[the study of adsorption in HSE06+D4 (starting from r2SCAN's structures)] perovskite AlCTi3(100) slab: adsorption energy of Cl by HSE06+D4 = -2.62 eV
[the study of adsorption in HSE06+D4 (starting from r2SCAN's structures)] Al (Fm-3m), (110) surface: adsorption energy of Cl by HSE06+D4 = -1.788 eV
[the study of adsorption in HSE06+D4 (starting from r2SCAN's structures)] GaLiMg6(100) slab (No. 38) (remark: on one of two sides that nearly tie): adsorption energy of Cl by HSE06+D4 = -2.09 eV
[the study of adsorption in HSE06+D4 (starting from r2SCAN's structures)] Ni6Si2B (P-62m), (11-21) surface: adsorption energy of Cl by HSE06+D4 = -1.74 eV